First-principles data

formula; system; theory; remark; result
am-Al2O3 with a surface F concentration of 7.2 at./nm²; "surface Al atom (bonded to 3 O and F, and to F of the adsorbate; 3.2 Å below the adsorbate-free surface's top heavy atom) beside reacted XeF2 (split into Xe (with no bond to the surface) and 2 × F (on Al)), adsorption density 0.90 nm⁻²"; HSE06 ΔSCF on r2SCAN+rVV10 geometries; "its lab check passed, but had no case like this; one small patch, and a learned potential made the glass; the surface is metastable, as it has a lower form; other products may be lower"; Al 2p3/2 binding energy shift relative to the substrate peak 1.07 eV
clean RuAl(110); "Al atom (in AlCl2; bonded to 2 Cl, and to 2 Ru of the surface) of reacted AlCl3 (split into AlCl2 (on Ru) and Cl (on Al and Ru)), adsorption density 1.00 nm⁻²"; RPBE ΔSCF on r2SCAN+rVV10 geometries; "not checked against measurements; other products may be lower"; XPS chemical shift of Al 2p3/2 vs. Al bonded to 3 Cl in AlCl3(g) (adsorbate-free surface work function added) -4.49 eV
clean NiAl(110); "surface Al atom (bonded to 6 Ni and 4 Al, and to C of the adsorbate; level with the adsorbate-free surface's top heavy atom) beside reacted GaMe3 (split into C2H6Ga (on Ni) and CH3 (on Al and Ni)), adsorption density 1.08 nm⁻²"; RPBE ΔSCF on r2SCAN+rVV10 geometries; "its lab check passed, but had no case like this; other products may be lower"; Al 2p3/2 binding energy shift relative to the substrate peak 0.24 eV